Simulation summary

GW (G0W0 from r2SCAN) gives BiN2F5 [Immm] a calculated bandgap of 6.6 eV. r2SCAN meta-GGA gives NbPtAg₃Pd [Pm, monoclinic] (Pm-ordered) a calculated bandgap of 0.0 eV. PBEsol+DMFT gives FePt₂Ni [P4/mmm, tetragonal] (sheared by +2.25% between the [110] and [001] axes) a calculated bandgap of 0.0 eV. MN15-L gives wolframite indium orthoniobate a calculated bandgap of 4.0 eV.